Computed values

the reaction Ru(chd)(CO)3(g) + 2 O2(g) → Ru(s) + C6H6(g) + 3 CO2(g) + H2O(g), chd: 1,3-cyclohexadiene; ωB97M(2) with measured sublimation enthalpies (remark: the same calculation in ωB97M-V missed its lab check); heat of reaction at 298 K (ΔH) -9.17 eV
hydroxyl-terminated wurtzite ZnO(0001) with bridging OH at a surface density of 5.6 nm⁻², Cl atom (bonded to Zn of the surface) of the adsorbed product of the step O-SnCl3* + H2O → O-SnCl2(OH)* + HCl (earlier: SnCl4 binds at O-H and loses Cl as HCl), coverage 0.92 per nm²; r2SCAN on r2SCAN+rVV10 geometries (remark: the slab has an unscreened polarization field; the product may have lower forms); ground-state q_Bader(Cl) -0.67 e; final-state Bader charge of Cl, including the core-hole charge 0.03 e; adsorbate's uptake of Bader electrons in response to core ionisation (overstates the charge transfer) 0.26
monoclinic (P21/c) HfO2 with Sc on 9.38% of the cation sites and P on 9.38% of the cation sites, stress-free, one quasi-random Hf26Sc3P3O64 cell; HSE06 on r2SCAN+rVV10 geometries (remark: not checked against measurements); top of the occupied states relative to that of the polar Pca2_1 phase, anion-aligned -0.40 eV; CBO with respect to the polar Pca21 phase, aligned at the anions -0.36 eV
a-InGaZnO (In:Ga:Zn = 1:4:1), O atom (bonded to 1 In and 2 Ga; 2.73 Å from the defect) at interstitial H (charge +1; as a hydroxyl; nearest metals Ga at 2.3 Å, In at 2.5 Å, In at 2.5 Å, Ga at 2.6 Å and Ga at 2.8 Å); r²SCAN (remark: such values missed their lab check; a learned potential made the glass); ¹⁷O quadrupole coupling constant (C_Q) 6.65 MHz; asymmetry parameter of the nuclear quadrupole interaction 0.25